Computed values

harmonic transition-state theory on rev-vdW-DF2 gives dissociation of adsorbed SiH2I2 into SiHI2* and H* on Si-terminated NiSi2(111) bearing 1.7 PF3 per nm² (1.15 nm² of surface per periodic cell) (remark: this method missed its lab check on clean surfaces' barriers; an adsorbed state may be short-lived) a log10 of the rate constant of the forward reaction in s⁻¹ at 200 °C of 7.1, a log10 of the rate constant of the forward reaction in s⁻¹ at 300 °C of 8.0, a log10 of the rate constant of the forward reaction in s⁻¹ at 400 °C of 8.7 and a log10(k_rev/s⁻¹) at 300 °C, per site at unit coverages of -0.8.